Simulation summary

| compound | space group | theory | result |
|---|---|---|---|
| Cs2ZrF6 | P-3m1 | r²SCAN | depth of the self-trapped hole's level 4.77 eV; hole self-trapping energy 1.93 eV |
| trigonal Li2Ca4O5 | P-3m1 | r²SCAN | depth of the self-trapped hole's level 1.68 eV; hole self-trapping energy 0.45 eV |
| SrMo2O5(SeO3)2 | P-1 | r2SCAN+rVV10 | depth of the self-trapped hole's level 1.31 eV; hole self-trapping energy 0.49 eV |
| α-cesium chloride | - | r2SCAN+rVV10 | depth of the self-trapped hole's level 2.67 eV; hole self-trapping energy 0.84 eV |
| rock-salt lithium chloride | - | r²SCAN | depth of the self-trapped hole's level 3.06 eV; hole self-trapping energy 1.05 eV |
| rhombohedral BaPb4Cl10 | R-3m | r2SCAN+rVV10 | depth of the self-trapped hole's level 2.34 eV; hole self-trapping energy 0.59 eV; hole hopping barrier 0.24 eV |
| monoclinic cadmium metaphosphate | C2/c | r²SCAN | depth of the self-trapped hole's level 2.59 eV; hole self-trapping energy 1.03 eV |
| monoclinic NaErCl4 | P2/c | r²SCAN | depth of the self-trapped hole's level 2.78 eV; hole self-trapping energy 1.06 eV |
| tetragonal CsScCl2F2 | P4/mmm | r2SCAN+rVV10 | depth of the self-trapped hole's level 3.03 eV; hole self-trapping energy 1.18 eV; hole hopping barrier 0.31 eV |
| Na2SnTeO6 | P-31c | r²SCAN | depth of the self-trapped hole's level 2.51 eV; hole self-trapping energy 0.91 eV |
| monoclinic LiAlAs2O7 | C2 | r²SCAN | depth of the self-trapped hole's level 2.38 eV; hole self-trapping energy 0.88 eV |
| KSnCl3 | Pnma | r2SCAN+rVV10 | depth of the self-trapped hole's level 2.54 eV; hole self-trapping energy 1.12 eV |
| CsCl-type cesium bromide | - | r2SCAN+rVV10 | depth of the self-trapped hole's level 2.52 eV; hole self-trapping energy 0.72 eV; hole hopping barrier 0.28 eV |
| monoclinic KAs2F7 | P21/c | r2SCAN+rVV10 | depth of the self-trapped hole's level 4.67 eV; hole self-trapping energy 2.19 eV |